Calculated properties

According to DFT (PBEsol), Al replacing Si (next to 4 Ge) in C₃Ge₃Si₄Sn₂ [#25] (substitution level 1/8) has a N(E) within ~0.4 eV of E_F of 0.119 states/eV per atom.
According to r²SCAN+rVV10, a 2D form of antimony sulfide [#62] (2 ML) has an IP of 5.52 eV.